| crystal | system | method | remark | result |
|---|---|---|---|---|
| oxygen vacancy with an added fluorine atom near the interface of amorphous SiO2 deposited on monolayer MoS2 | in the amorphous SiO2, 1.8 Å away from interface 1 | HISS | one site in one model; includes a wider rearrangement of the stack; not checked against measurements | passivation reaction energy (negative if exothermic) exchanging atoms with F2 molecules (Fermi level at mid-gap of monolayer MoS2) -4.87 eV; passivation reaction energy (negative if exothermic) from HF, releasing 1/2 H2 (Fermi level at mid-gap of monolayer MoS2) -1.83 eV |
| O-vacancy–2F complex near the interface of an orthorhombic Hf0.5Zr0.5O2(100) layer on amorphous SiO2 | in the amorphous SiO2, 1.9 Å away from interface 1 | r²SCAN | one site in one model; not checked against measurements | passivation reaction energy (negative if exothermic) exchanging atoms with F2 molecules (Fermi level at mid-gap of orthorhombic Hf0.5Zr0.5O2) -7.72 eV; passivation reaction energy (negative if exothermic) from 2 HF, releasing H2 (Fermi level at mid-gap of orthorhombic Hf0.5Zr0.5O2) -2.08 eV |
| V_N–2F complex near the Al2O3/GaN(0001) interface | 0.9 Å inside GaN from interface 2, Al2O3/GaN on the (000-1) N face | HSE | one site in one model; includes a wider rearrangement of the stack; its depth differs with its charge; not checked against measurements | passivation reaction energy (negative if exothermic) exchanging atoms with F2 molecules (Fermi level at mid-gap of GaN) -7.21 eV; passivation reaction energy (negative if exothermic) from 2 HF, releasing H2 (Fermi level at mid-gap of GaN) -1.40 eV |
| Si(110) topped by SiO2 and then HfO2 | Si dangling bond (backed by three Si, a centre of the Pb family) with added F near the interface, interface 4 (lower Si(110) face in contact with SiO2), 0.6 Å into the Si | HSE | one site in one model; the site was built around H, so may be tight; a lower structure may be missing; not checked against measurements | passivation reaction energy (negative if exothermic) exchanging atoms with F2 molecules (Fermi level at mid-gap of Si) -4.85 eV; passivation reaction energy (negative if exothermic) from HF, releasing 1/2 H2 (Fermi level at mid-gap of Si) -1.95 eV |
| O vacancy with added 2 F near the interface of SiO2 on Si0.75Ge0.25(001) strained to Si | in the amorphous SiO2, 1.8 Å away from interface 1 | HISS | one site in one model; its depth differs with its charge; not checked against measurements | passivation reaction energy (negative if exothermic) exchanging atoms with F2 molecules (Fermi level at mid-gap of Si0.75Ge0.25) -9.53 eV; passivation reaction energy (negative if exothermic) from 2 HF, releasing H2 (Fermi level at mid-gap of Si0.75Ge0.25) -3.45 eV |
| F-decorated V_O near the interface between the (001) face of monoclinic HfO2 and amorphous SiO2 | in the amorphous SiO2, 6.2 Å away from interface 1 | HSE | one site in one model; includes a wider rearrangement of the stack; not checked against measurements | passivation reaction energy (negative if exothermic) exchanging atoms with F2 molecules (Fermi level at mid-gap of monoclinic HfO2) -2.53 eV; passivation reaction energy (negative if exothermic) from HF, releasing 1/2 H2 (Fermi level at mid-gap of monoclinic HfO2) 0.37 eV |